First-principles data

Crystal & Symmetry & Case & Functional & Remark & Result \\
\hline
monoclinic Zr3HfC2N2 & Cm & - & PBE & - & shortest Zr nearest-neighbour distance 2.309 Å; longest Zr bond length in the first coordination shell 2.354 Å \\
monoclinic hafnium zirconium nitride (Hf3Zr3N4) & C2/m & - & PBE & - & shortest Zr nearest-neighbour distance 2.283 Å; longest Zr bond length in the first coordination shell 2.295 Å \\
tetragonal lead zirconium titanium oxide (Pb2ZrTiO6) & P4mm & -0.5% [110] uniaxial strain & PBE & doubtful & shortest Zr nearest-neighbour distance 1.953 Å \\
monoclinic hafnium zirconium oxide (HfZrO4) & Pc & - & PBE & - & shortest Zr nearest-neighbour distance 2.035 Å; longest Zr bond length in the first coordination shell 2.294 Å \\